DFT results

Crystal	Symmetry	Case	Method	Remark	²⁵Mg A-tensor eigenvalue closest to zero [MHz]	Intermediate-magnitude principal value of the ²⁵Mg hyperfine tensor [MHz]	Largest-magnitude principal value of the ²⁵Mg hyperfine tensor [MHz]
cubic diamond (C)	-	Mg_C defect, charge -1, spin 1/2, about C3v symmetry, nucleus: Mg with 12 C at 1.83 to 2.57 Å, part of the defect, 1.88 Å from the atom with the most spin	hybrid DFT (HSE06)	the isotropic part lacks core polarization	-4.32	17.4	17.4
wurtzite AlN	-	Mg_Al defect, charge 0, spin 1/2, about C3v symmetry, nucleus: Mg with 4 N at 1.99 to 2.25 Å, part of the defect, 2.25 Å from the atom with the most spin	hybrid DFT (HSE06)	the isotropic part lacks core polarization	5.66	10.9	10.9
periclase (MgO)	-	V_Mg-V_Mg complex, charge -2, spin 1, about D2h symmetry, nucleus: Mg with 6 O at 2.04 to 2.16 Å, 2.11 Å from the atom with the most spin, mean of 4 alike	hybrid DFT (HSE06)	the isotropic part lacks core polarization	0.88	1.27	1.36
rutile SnO2	P42/mnm	Mg_Sn defect, charge +1, spin 3/2, about Cs symmetry, nucleus: Mg with 6 O at 1.96 to 2.22 Å, part of the defect, 2.18 Å from the atom with the most spin	hybrid DFT (HSE06)	a lower, rearranged state exists; the ground state is unsure; the isotropic part lacks core polarization	1.58	1.60	1.69
quartz (SiO2)	P3221	H_i-Mg_Si complex, charge 0, spin 1/2, about C1 symmetry, nucleus: Mg with 4 O at 1.80 to 1.99 Å, part of the defect, 1.89 Å from the atom with the most spin	hybrid DFT (HSE06)	the isotropic part lacks core polarization	4.57	4.69	5.06